[r²SCAN] Cl diffusion along the Σ17 (530)[001] symmetric tilt grain boundary in bcc Mo (remark: this method missed its lab check): migration barrier of the Cl_Mo–V_Mo complex in the [001] direction = 1.74 eV, migration barrier of the Cl_Mo–V_Mo complex in the [3-50] direction = 1.74 eV, migration energy of the Cl interstitial or interstitialcy along [001] = 1.32 eV, migration energy of the Cl interstitial or interstitialcy along [3-50] = 2.32 eV